DFT results

a single He atom inserted into amorphous WN (mean over cells, most stable site half filled in equilibrium with ideal He gas) was studied in PBEsol on rescaled r2SCAN geometries (remark: not checked against measurements; a learned potential made the glass), where its log10 gas pressure (bar, 25 °C) equals 18.8, its log10 gas pressure (bar, 100 °C) equals 16.2 and its log10 gas pressure (bar, 400 °C) equals 11.6.
Within PBEsol on rescaled r2SCAN geometries, a single O atom inserted into amorphous Pd80Si20 (over-cell mean, most stable site occupation 0.5 in equilibrium with triplet O2 treated as an ideal gas) (remark: not checked against measurements; a learned potential made the glass) is found to have a log10 gas pressure (bar, 25 °C) of -13.4, a log10 gas pressure (bar, 100 °C) of -8.9 and a log10 gas pressure (bar, 400 °C) of -1.1.
a single He atom inserted into amorphous W2N (mean over cells, most stable site half filled in equilibrium with ideal He gas) was studied in PBEsol on rescaled r2SCAN geometries (remark: not checked against measurements; a cell of the glass isn't fully settled; a learned potential made the glass), where its log10 gas pressure (bar, 25 °C) equals 23.0, its log10 gas pressure (bar, 100 °C) equals 19.6 and its log10 gas pressure (bar, 400 °C) equals 13.5.
an extra O atom in amorphous Ti60Ni40 (mean over cells, most stable site half filled in equilibrium with ideal triplet O2 gas) was studied in PBEsol on rescaled r2SCAN geometries (remark: not checked against measurements; a learned potential made the glass), where its log10 gas pressure (bar, 25 °C) equals -184.3, its log10 gas pressure (bar, 100 °C) equals -145.4 and its log10 gas pressure (bar, 400 °C) equals -76.4.
Within RPBE on rescaled r2SCAN geometries, a single Cl atom inserted into amorphous Ti35Si22N43 (ensemble average over cells, strongest binding site half occupied when equilibrated with ideal Cl2 gas) (remark: not checked against measurements; a site's energy may be too low, if the glass itself settled; a most stable site has a host atom moved to another place, and a lower one may have been missed; the glass itself settled at a site, which makes this unsure; a learned potential made the glass) is found to have a log10 gas pressure (bar, 25 °C) of -27.6, a log10 gas pressure (bar, 100 °C) of -20.2 and a log10 gas pressure (bar, 400 °C) of -7.3.
Within DFT (r2SCAN), an extra O atom in amorphous MoN (mean over cells, most stable site half filled in equilibrium with ideal triplet O2 gas) (remark: not checked against measurements; a most stable site has a host atom moved to another place, and a lower one may have been missed; a learned potential made the glass) is found to have a log10 gas pressure (bar, 25 °C) of -95.7 and a log10 gas pressure (bar, 100 °C) of -74.5.
Within PBEsol on rescaled r2SCAN geometries, a single O atom inserted into amorphous Mo36Si18N46 (over-cell mean, most stable site occupation 0.5 in equilibrium with triplet O2 treated as an ideal gas) (remark: not checked against measurements; a most stable site has a host atom moved to another place, and a lower one may have been missed; a learned potential made the glass) is found to have a log10 gas pressure (bar, 25 °C) of -100.5, a log10 gas pressure (bar, 100 °C) of -78.4 and a log10 gas pressure (bar, 400 °C) of -39.2.